Simulation summary

[rev-vdW-DF2] rhombohedral MgI2 (magnesium diiodide) [R-3m] (remark: without LO-TO splitting): highest optical phonon frequency at Γ = 259 cm-1